Calculated properties

With r2SCAN+rVV10, we obtain for the reaction C2H5* + H* → C2H6(g) (recombinative desorption) at the two atoms of one dimer (In-C2H5 and P-H) on otherwise clean (2×4)-reconstructed (001) surface of InP with mixed dimers (cell cross-section 2.77 nm² parallel to the surface) (remark: the surface rearranged as it relaxed) a zero-point correction to the activation barrier of -0.08 eV and a zero-point correction to the reaction energy (to the separated products) of 0.07 eV.
With transition-state theory on ωB97M-V//r2SCAN+rVV10, we obtain for the reaction toluidine → C7H8N* + H* (by N-H scission, opening one of the surface's Si-O bonds; toluidine = p-toluidine) on amorphous SiO2 with 4.1 OH per nm² (1.45 nm² cell, gas at 10 Pa) (remark: r2SCAN+rVV10 missed its lab check on sticking probabilities; one patch of a glass that a learned potential made; the slab has a lower form; with estimated vibrations) a log10 of the rate constant of the reaction from the adsorbed state in s⁻¹ (250 °C) of -1.6.
With r2SCAN + T-matrix and Boltzmann transport, we obtain for tungsten on the aluminum site (W_Al) in α-Al2O3 (R-3c) (defect conc. 1E20/cm³, zero charge, 3 unpaired e⁻) (remark: this method missed its lab check; leaves out scattering by the defect's spin or reorientation) a mean phonon-defect scattering rate from the force-constant change alone (2 THz) of 0.47 ns⁻¹, a mean phonon-defect scattering rate from the force-constant change alone (3 THz) of 2.5 ns⁻¹, a mean phonon-defect scattering rate from the force-constant change alone (4 THz) of 8.0 ns⁻¹, a mean phonon-defect scattering rate from the force-constant change alone (6 THz) of 39 ns⁻¹, a mean phonon-defect scattering rate from the force-constant change alone (8 THz) of 63 ns⁻¹ and a mean phonon-defect scattering rate from the force-constant change alone (12 THz) of 110 ns⁻¹.
Calculations on the reaction SiClI3* → SiClI2* + I* on Si-terminated Mo3Si(110) with harmonic transition-state theory on rev-vdW-DF2 (remark: this method missed its lab check on barriers; the barrier may be too low, as DFT didn't follow the whole path) yield a log10 of the forward rate constant in s⁻¹ (200 °C) of 10.7, a log10 of the forward rate constant in s⁻¹ (300 °C) of 11.1, a log10 of the forward rate constant in s⁻¹ (400 °C) of 11.3, a log10 of the backward rate constant in s⁻¹ (300 °C, per site at unit coverages) of 5.7 and a log10 of the reaction probability per collision from the gas (300 °C) of 0.0.
With B2GP-PLYP-D3(BJ)//ωB97X-D3(BJ), we obtain for the process RhF(OH)(g) + e⁻ → Rh(OH)(g) + F⁺(g) + 2e⁻ (remark: not checked against measurements) a thermochemical threshold energy at 0 K of 21.72 eV.
With transition-state theory on rev-vdW-DF2//r2SCAN+rVV10, we obtain for the reaction butanal → butanal* (bound by its C and its O) on Cu native-oxide surrogate, Cu2O(100) with 5.6 bridging OH per square nanometer (1.43 nm² periodic slab, gas held at 10 Pa) (remark: this method missed its lab check on sticking probabilities; the product can fall back, so it assumes a further step that takes 1 s) a log10 of the net rate per site in s⁻¹, ignoring competing reactions (150 °C) of -7.3, a log10 of the net rate per site in s⁻¹, ignoring competing reactions (250 °C) of -8.7, a log10 of the net rate per site in s⁻¹, ignoring competing reactions (350 °C) of -9.6 and a log10 of the net rate per site in s⁻¹, ignoring competing reactions (450 °C) of -10.3.
Calculations on CH3C(CH3)O adsorbed on Ir(111) with optB88-vdW//rev-vdW-DF2 (remark: the same calculation in rev-vdW-DF2 missed its lab check on binding energies) yield a harmonic free energy of adsorption at 10 Pa (200 °C) of 0.63 eV, a harmonic free energy of adsorption at 10 Pa (300 °C) of 0.92 eV and a harmonic free energy of adsorption at 10 Pa (400 °C) of 1.21 eV.
With DFT-HSE06, we obtain for one N atom replacing one O atom in a-InGaZnO4 at a reduced density of 5.53 g/cm³ (O site with d(O–Zn) = 1.98 Å and d(O–In) = 2.15, 2.40, 2.40 Å in the defect-free cell) (remark: a learned potential made the glass; not checked against measurements, and a related check on crystals missed; one site in one model) a reaction energy of filling the O vacancy (negative if favourable) (from ½N2, charge 0 when empty and -1 when filled, Fermi level at the conduction band minimum) of 1.45 eV and a reaction energy of filling the O vacancy (negative if favourable) (from ½N2, charge +2 when empty and -1 when filled, Fermi level at the conduction band minimum) of 1.56 eV.
Calculations on an isolated pair of neutral N and Sr atoms (lowest electronic state found) with scalar-relativistic r2SCAN yield a highest occupied orbital energy (1.6 Å apart) of -3.69 eV, a highest occupied orbital energy (1.8 Å apart) of -3.32 eV and a highest occupied orbital energy (2 Å apart) of -2.74 eV.
With DFT-HSE06, we obtain for a Si dangling bond (backed by two Si and one Ge, a centre of the Pb family) near the interface of SiO2 on Si0.75Ge0.25(001) pseudomorphic to Si (z = 0.9 Å into Si0.75Ge0.25, with z = 0 at interface 1) (remark: one site in one model; this method missed its lab check) an isotropic Si-29 hyperfine coupling of the atom with the most spin (charge state 0) of -293.4 MHz.
With r2SCAN+rVV10, we obtain for MoOCl4 adsorbed on a full inhibitor layer of aniline (bound by aniline → C6H6N* + ½ H2; 2.6 per nm²), less one molecule per cell, on clean Mo(110) surface (cell footprint 1.54 nm²) a shortest distance from the molecule's O to the surface's Mo of 2.06 Å, a shortest distance from the molecule's Mo to the surface's Mo of 2.64 Å, a height of the precursor's Mo above the undisturbed layer's top heavy atom of -0.1 Å and a net Bader charge of the adsorbed molecule of -2.32 e.
With LAK on r2SCAN geometries, we obtain for an O atom (bonded to 3 In and 1 Zn; 3.36 Å from the defect) at an O vacancy holding one H (charge +1; as H on metal; the missing O was bonded to 1 In and 3 Zn; nearest metals Zn at 1.8 Å, In at 2.1 Å, Zn at 2.4 Å, Zn at 2.4 Å and In at 3.6 Å) in amorphous InGaZnO_x (In/Ga/Zn molar ratio 5/1/6) (remark: such values missed their lab check; a learned potential made the glass) a quadrupole coupling C_Q of ¹⁷O of 2.57 MHz.
Calculations on the reaction CH3C(CH)NC(CH3)(O)O* → CH3C(CH)NC(CH3)O* + O* on Cu(111) with RPBE//rev-vdW-DF2 (remark: not checked against measurements) yield a reaction energy (each species adsorbed separately) of -0.90 eV.
Calculations on the O vacancy in m-HfO2 (O_3c site, defect charge +2, N_def = 1×10²⁰ cm⁻³, scattering by carriers omitted, directional average) with r2SCAN + T-matrix and Boltzmann transport (remark: this method missed its lab check on dopants that give free carriers; the defect's scattering is probably a little low; the host's anharmonic force constants fit less well than usual; a lower structure may have been missed; this charge state may not be the stable one) yield a lattice thermal conductivity at 300 K (free paths limited by boundaries to 20 nm) of 4.65 W/(m K), a lattice thermal conductivity at 300 K (free paths limited by boundaries to 100 nm) of 6.93 W/(m K) and a lattice thermal conductivity at 300 K (free paths limited by boundaries to 1000 nm) of 9.52 W/(m K).
With r2SCAN+rVV10//rev-vdW-DF2, we obtain for an adlayer of atomic Si on Si-terminated hexagonal MoSi2(10-11) (1.07 nm² of surface per periodic cell) (remark: not checked against measurements) a mean formation energy per adsorbate (15.0 per nm², against SiH4(g) and H2(g)) of -0.01 eV.
Calculations on bond scission in a free CH3CHF molecule to form CHF and CH3 (parent molecule: 1-fluoroethyl radical) with B2GP-PLYP-D3(BJ)//ωB97X-D3(BJ) (remark: not checked against measurements) yield a bond dissociation energy at 0 K of 3.83 eV.
With dielectric-dependent range-separated hybrid r2SCAN, we obtain for the S interstitial defect inside an unsupported 2H-WS2 monolayer with 2% in-plane biaxial tensile strain a most stable charge with Fermi level in mid gap of 0.00 e, a highest stable charge of 1 e and a lowest stable charge of 0.00 e.
Calculations on the reaction EtSH → SH* + C2H5* (EtSH = ethanethiol) on bare TiN(100) (1.16 nm² cell) with optB88-vdW//r2SCAN+rVV10 (remark: r2SCAN+rVV10 missed its lab check on barriers; a lower path may exist) yield an activation barrier (from the adsorbed state) of 0.96 eV and a transition-state energy (relative to the separated reactants) of 0.11 eV.
Calculations on the gas-phase dissociative ionization e⁻ + Ir(MeCp)(chd) → Ir(chd)⁺ + MeCp + 2 e⁻ (chd: 1,3-cyclohexadiene) with B2GP-PLYP-D3(BJ)//ωB97X-D3(BJ) (remark: not checked against measurements) yield a thermochemical threshold energy at 0 K of 11.70 eV.
Calculations on SiCl2(CH3)2* on Ru(0001) with optB88-vdW//rev-vdW-DF2 (remark: the same calculation in rev-vdW-DF2 missed its lab check on binding energies) yield a harmonic free energy of adsorption at 10 Pa (200 °C) of 0.46 eV, a harmonic free energy of adsorption at 10 Pa (300 °C) of 0.71 eV and a harmonic free energy of adsorption at 10 Pa (400 °C) of 0.95 eV.
Calculations on N2* dissociation into 2 N* on the Si-terminated (112) surface of tetragonal WSi2 with optB88-vdW//rev-vdW-DF2 (remark: not checked against measurements) yield a reaction energy (each species adsorbed separately) of -1.85 eV.
Calculations on a C atom (in CH3Zn; bonded to 3 H and Zn) of reacted ZnMe2 (split into CH3Zn (on Al and Ni) and CH3 (on Al and Ni)) on pristine NiAl(110) (at a coverage of 1.08/nm²) with RPBE ΔSCF on r2SCAN+rVV10 geometries (remark: not checked against measurements; other products may be lower; the hole is probably overscreened in this small cell) yield a core-level C 1s binding-energy shift (relative to C bonded to 3 H and Zn in gaseous ZnMe2, after adding the adsorbate-free surface's work function) of -1.63 eV.
With transition-state theory with Eckart tunneling on ωB97M-V//ωB97X-D3(BJ), we obtain for the gas-phase reaction WF6 + Si(NH2)4 → W(NHSi(NH2)3)F5 + HF (second reactant: a molecular model of an amino group; surface modeled: silicon nitride) (remark: not checked against measurements; another of the model's groups binds in the highest saddle, which may lie too low) a log10 of the rate constant in cm³ molecule⁻¹ s⁻¹ (100 °C, high-pressure limit) of -24.5, a log10 of the rate constant in cm³ molecule⁻¹ s⁻¹ (200 °C, high-pressure limit) of -22.7, a log10 of the rate constant in cm³ molecule⁻¹ s⁻¹ (300 °C, high-pressure limit) of -21.4 and a log10 of the rate constant in cm³ molecule⁻¹ s⁻¹ (400 °C, high-pressure limit) of -20.5.
Calculations on an F atom (in F4W; bonded to W, and to Ru of the surface) of reacted WF6 (split into F4W (on Al and Ru) and 2 × F (on Al and Ru)) on bare RuAl(110) (coverage 1.00 per nm²) with r2SCAN ΔSCF on r2SCAN+rVV10 geometries (remark: its lab check passed, but had no case like this; other products may be lower) yield a core-level F 1s binding energy (from the Fermi level, calibrated to one measured line) of 684.77 eV.
Calculations on the reaction N-H* + MoCl5 → N-MoCl4* + HCl at a full inhibitor layer of 1,2-ethanedithiol (bound by ethanedithiol + NH2* → C2H5S2* + NH3; 3.4 per nm²) on amorphous Si3N4 with surface densities of 4.3 NH2 and 4.3 NH per nm² (1.16 nm² periodic slab, gas held at 10 Pa) with transition-state theory on HSE06-D3(BJ)//r2SCAN+rVV10 (remark: not checked against measurements; its edge-sharing tetrahedra may be unusually reactive; one patch of a glass that a learned potential made; the reference layer relaxed to a lower form; the slab has a lower form; with estimated vibrations) yield a log10 of the rate constant of the reaction from the adsorbed state in s⁻¹ (400 °C) of -5.5.
Calculations on the gas-phase dissociative ionization e⁻ + AlMe(O2CH) → Al(O2CH)⁺ + CH3 + 2 e⁻ with B2GP-PLYP-D3(BJ)//ωB97X-D3(BJ) (remark: not checked against measurements) yield a thermochemical threshold energy at 0 K of 10.03 eV.
With r2SCAN+rVV10, we obtain for the reaction SiCl3CH3(g) → SiCl2CH3* + Cl* (dissociative adsorption) at two neighbouring atoms of a step's edge (bare C and bare C) on stepped 4H-SiC(0001) surface with bilayer steps, H-terminated except at the reaction site (cell cross-section 2.62 nm² parallel to the surface) a zero-point correction to the adsorption energy before reaction of 0.01 eV and a zero-point correction to the reaction energy (from the separated reactants to the product) of 0.08 eV.
With r2SCAN+rVV10, we obtain for the reaction Mg-O + H2O → Mg-OH + H-O of one molecule with one Mg-O bond in amorphous MgAl2O4 (at one 2.14 Å bond picked for a low product, with the attacked Mg bonded to 5 O, and the leaving O to 2 Al and 2 Mg at angles of 106°, 116° and 130° to the bond, at the transition state) (remark: a learned potential made the glass; other bonds change too) an imaginary wavenumber with the rest of the glass held still of 105 cm-1, a distance from the attacked Mg to the leaving O of 3.53 Å, a distance from the attacked Mg to the molecule's O of 2.08 Å, a distance from the molecule's O to the transferred H of 1.00 Å and a distance from the leaving O to the transferred H of 1.89 Å.
With DFT-r2SCAN, we obtain for a zirconium vacancy (V_Zr) in zircon-type ZrSiO4 (in the q = -4 charge state) a Bader charge of O (mean over 4 atoms 2.2 Å from the defect's centre) of -1.44 e, a Bader charge of O (mean over 4 atoms 2.5 Å from the defect's centre) of -1.45 e, a Bader charge of Si (mean over 2 atoms 3.0 Å from the defect's centre) of 3.19 e, a Bader charge of Zr (mean over 4 atoms 3.5 Å from the defect's centre) of 2.72 e and a Bader charge of Si (mean over 2 atoms 3.7 Å from the defect's centre) of 3.17 e.
Calculations on lithium on the gallium site (Li_Ga) in beta-Ga2O3 (C2/m) (tetrahedral Ga position, defect charge -2, defect conc. 1E20/cm³, carrier–phonon scattering omitted) with PBEsol (partly with r2SCAN force constants) + T-matrix and Boltzmann transport (remark: the same calculation in r2SCAN missed its lab check on dopants that give free carriers; the change in the bonds probably reaches beyond the atoms calculated; the longest shear waves are probably too slow) yield a mean phonon-defect scattering rate from the mass change alone (1 THz) of 0.069 ns⁻¹.
With r2SCAN+rVV10, we obtain for the reaction Al-N + HF → Al-F + H-N of one molecule with one Al-N bond in amorphous AlN (at one 1.86 Å bond picked for a low product, with the attacked Al bonded to 4 N, and the leaving N to 4 Al at angles of 94°, 101° and 139° to the bond) (remark: a learned potential made the glass; other bonds change too; the molecule falls apart with no barrier; the attacked bond doesn't fully break) a zero-point correction to the reaction energy (from the free gas and the empty glass) of 0.14 eV.
With DFT-PBEsol, we obtain for the band of the symmetric N-C stretch of CH3 bonded to N (mixed with the rock of CH3 bonded to N; 3 modes per cell) at the reacting site after the step O-H* + Hf(NMe2)4 → O-Hf(NMe2)3* + HNMe2 on (2×1)-reconstructed Ge(100) surface with each dimer capped by one OH and one H and all OH on the same side of the row (cell covering 1.3 square nanometres) (remark: the product may have lower forms) a harmonic wavenumber (intensity-weighted mean) of 954 cm-1.